Simulation summary

Task: estimate the r2SCAN result for Ti6Si2BC [#12].
Answer: theoretical E_g 0.0 eV

Task: estimate the r2SCAN+D3(BJ) result for C10H6Se2 [P-1] (at 0.5 GPa).
Answer: theoretical E_g 2.3 eV

Q: What does PBEsol+SOC give for RuCoSi [#129]?
A: The theoretical E_g is 0.0 eV.

Task: estimate the PBE0-1/3 result for Mg2AgCl5 [#63].
Answer: theoretical E_g 6.0 eV

Task: estimate the GW (G₀W₀@HSE06) result for LaSH [#187] (under 6 GPa).
Answer: theoretical E_g 3.3 eV

Task: estimate the HSEsol result for β-Ga2Se3.
Answer: theoretical E_g 2.0 eV
In experiments on it, the band gap is 1.98 eV (β, 300 K, indirect, optical absorption).

Q: What does MS-B86bl give for AgAu2Fe4 [#65]?
A: The theoretical E_g is 0.0 eV.

Task: estimate the HSE06 result for ScSbS [P4/nmm] (on the lattice of ScAsS).
Answer: theoretical E_g 0.0 eV

Q: What does HSE12s give for CsRb3Mg2Sn2 [#6]?
A: The theoretical E_g is 0.5 eV.

Task: estimate the HSE06 result for Sr4ZnCdSn4O2S12 [#81] (lattice parameters set to Sr4ZnCdGe4O2S12 values).
Answer: theoretical E_g 3.2 eV

Task: estimate the HISS result for ScIrAl [#189].
Answer: theoretical E_g 0.0 eV

Q: What does GW (G₀W₀@HSE06) give for MgGeAs2 [I-42d]?
A: The theoretical E_g is 1.9 eV.

Q: What does PBEsol give for TaTiSi4 [#13] (ε_biax = +1.5% in the (100) plane, all other strains zero)?
A: The theoretical E_g is 0.0 eV.

Task: estimate the vdW-DF-C09 result for ScBi3Sb2S9 [P3m1].
Answer: theoretical E_g 0.5 eV

Q: What does HSE06 give for TaRu [#123] (+0.75% uniaxial deformation along [001])?
A: The theoretical E_g is 0.0 eV.

Q: What does HSE12 give for Ta2Cr [I4/mmm]?
A: The theoretical E_g is 0.0 eV.

Task: estimate the BEEF-vdW result for Pb2Hg3SSe4 [#160] (remark: doubtful: the cells may differ in a second way, such as a distortion that only some of them made, so their differences needn't come from the stated change).
Answer: theoretical E_g 0.5 eV

Task: estimate the SCAN result for FeCo3N [#221] (+1.2% uniaxial deformation along [110]).
Answer: theoretical E_g 0.0 eV

Task: estimate the sX-LDA result for CuGa2PS2 [#119] (+4.5% uniaxial deformation along [001], cell otherwise fixed).
Answer: theoretical E_g 1.4 eV

Task: estimate the HSE06 result for MoPt2Cd [P4/mmm].
Answer: theoretical E_g 0.0 eV

Q: What does N12-SX give for SiSe2 [#164] (lattice parameters set to SiS2 values)?
A: The theoretical E_g is 0.8 eV.
In experiments on unstrained SiSe2 (phase not stated), the band gap is 2.4 eV.

Task: estimate the vdW-DF2 result for ScHf2Fe9 [#166].
Answer: theoretical E_g 0.0 eV

Q: What does DD-r2SCANH give for Tl2PdF3Cl [Amm2]?
A: The theoretical E_g is 3.6 eV.

Q: What does r2SCAN give for Y5Nb2O12 [#12] ((001) in-plane biaxial strain of +1%)?
A: The theoretical E_g is 0.0 eV.